Computed values

Fe2CoNiB2 (Cm); revPBE (remark: doubtful: it includes the strain energy of another functional's geometry); energy relative to the composition-weighted average of Fe3NiB2 and Co3NiB2 in their Fmm2 forms: 0.864 meV per atom